First-principles data

Formula  Case  Method  Remark  Result
H/Ge(110) at a coverage of one H on every top-layer Ge atom  etch step (*Ge)(*GeH)2GeH + HF(g) + H2O(g) → (*GeH)2GeHF + *GeH + H2O(g) (HF breaking the Ge-Ge back bond, with H2O as the proton's relay), 1.36 nm² cell  r2SCAN+rVV10  -  barrier ZPE correction (referenced to the adsorbed initial state) 0.00 eV; change in zero-point energy from the separated reactants to the transition state 0.13 eV; E_coads(with ZPE) − E_coads(without ZPE) for both molecules before reaction 0.13 eV; vibrational zero-point energy of the separated products relative to that of the separated reactants 0.00 eV
low-cristobalite SiO₂(101) carrying 4.9 single (Q³) SiOH groups per 100 Å²  reaction O-SiCl3* + H2 → O-SiHCl2* + HCl (co-reactant's ligand exchange; following O-H* + SiCl4 → O-SiCl3* + HCl; the grafted Si is bonded to one O of the surface), 1.63 nm² cell  r2SCAN+rVV10  -  ZPVE correction to ΔE‡ referenced to the adsorbed reactants 0.07 eV; ZPE(TS) − ZPE(separated reactants) 0.11 eV; ΔZPE of adsorption prior to reaction 0.04 eV; vibrational zero-point energy of the separated products relative to the separated reactants 0.10 eV
fluorinated bixbyite In₂O₃(111), F areal density 3.4 × 10¹⁴ cm⁻²  ligand transfer F* + HBr → Br* + HF, which hands Br to a top In atom (originally bonded to 3 O and 3 F), 1.78 nm² cell  r2SCAN+rVV10  the reagent may bind far more strongly at the surface's O  ZPE correction to E_a (from the adsorbed state) -0.01 eV; ΔZPE_ads (before reaction) 0.03 eV
β-Si3N4(0001) with 6.0 F and 6.0 NH per nm²  etch step (*N)SiF3 + HF(g) + H2O(g) → *NH + H2O(g) + SiF4(g) (HF breaking the last Si-N back bond, with H2O as the proton's relay; once the site has reacted with 2 HF), 1.50 nm² cell  r2SCAN+rVV10  -  barrier ZPE correction (referenced to the adsorbed initial state) -0.02 eV; change in zero-point energy from the separated reactants to the transition state 0.14 eV; E_coads(with ZPE) − E_coads(without ZPE) for both molecules before reaction 0.17 eV; vibrational zero-point energy of the separated products relative to that of the separated reactants 0.08 eV
monoclinic HfO₂(1̄11) ALD starting surface with 2.3 terminal hydroxyls and 2.3 bridging hydroxyls (OH) per nm²  reaction O-H* + SiH2(NEt2)2 → O-SiH2(NEt2)* + HNEt2 (first ligand exchange), 1.31 nm² cell  r2SCAN+rVV10  the reference surface relaxed to a lower form  zero-point vibrational contribution to the activation energy out of the adsorbed precursor state -0.03 eV; ZPE correction to the apparent activation barrier, measured from the separated reactants -0.01 eV
non-crystalline Si₂N₂O with functional groups at areal densities of 1.7 nm⁻² (NH₂), 3.4 nm⁻² (OH) and 3.4 nm⁻² (NH)  etch step (*O)Si(OH)3 + H2O(g) → *OH + Si(OH)4(g) (H2O breaking the last Si-O back bond; once the site has reacted with 2 H2O), at the Si that starts bonded to O at 1.62, O at 1.63, O at 1.63 and O at 1.68 Å, whose 1.68 Å bond breaks, 1.18 nm² cell  r2SCAN+rVV10  one patch of a glass that a learned potential made; one site of one small amorphous model; the surface is metastable, as it has a lower form  barrier ZPE correction (referenced to the adsorbed initial state) -0.08 eV; change in zero-point energy from the separated reactants to the transition state 0.04 eV; zero-point vibrational energy (ZPVE) correction to the pre-reaction adsorption energy 0.12 eV
adsorbate-free Al(111)  reaction OMe* → H2C=O* + H* (ligand's decomposition on a metal; following MeOH → OMe* + H), 1.10 nm² cell  r2SCAN+rVV10  -  ZPE correction to the barrier -0.21 eV; zero-point energy correction to the reaction energy -0.17 eV
LiF(100)  ligand transfer F* + SiCl2(CH3)2 → Cl* + SiFCl(CH3)2, which hands Cl to a top Li atom (originally bonded to 5 F), 1.18 nm² cell  r2SCAN+rVV10  -  ZPE correction to E_a (from the adsorbed state) -0.02 eV; zero-point vibrational energy correction to the TS energy, with separated reactants as the zero of energy -0.02 eV; ΔZPE_ads (before reaction) 0 eV
pristine GaAs(110)  etch step (*As)2(*AsH)GaBr → the surface without it + GaBr(g) (GaBr leaving; once the site has reacted with 1 HBr), 1.35 nm² cell  r2SCAN+rVV10  a structure isn't fully relaxed; it's only for a move to another site; the saddle may be that of another motion  ΔZPE for the barrier (transition state minus initial state) -0.05 eV
anatase TiO₂(101) without adsorbates  reaction AlMe3 → AlMe2* + Me* (dissociative adsorption), 1.16 nm² cell  r2SCAN+rVV10  -  ZPVE correction to ΔE‡ referenced to the adsorbed reactants -0.03 eV; ZPE(TS) − ZPE(separated reactants) 0.03 eV; ΔZPE of adsorption prior to reaction 0.06 eV; zero-point correction to the reaction energy from the separated reactants to the product 0.03 eV
bare Ti-terminated TiN(111)  etch step HF(g) → F (on 3 Ti) + H (on 3 Ti) (HF breaking its H-F bond), 0.93 nm² cell  r2SCAN+rVV10  its electronic state is in doubt; r2SCAN+rVV10's magnetism here may be an artefact  ZPE correction to E_a (from the adsorbed state) -0.07 eV; zero-point vibrational energy correction to the TS energy, with separated reactants as the zero of energy -0.09 eV; ΔZPE_ads (before reaction) -0.01 eV; zero-point energy correction to the reaction energy, from separated reactants to product -0.03 eV
bare Si(001)-2×1  reaction H2O(g) → OH* + H* (dissociative adsorption) at facing atoms of two dimer rows (bare Si and bare Si), 2.36 nm² cell  r2SCAN+rVV10  -  ZPVE correction to ΔE‡ referenced to the adsorbed reactants -0.18 eV; ZPE(TS) − ZPE(separated reactants) -0.07 eV; ΔZPE of adsorption prior to reaction 0.11 eV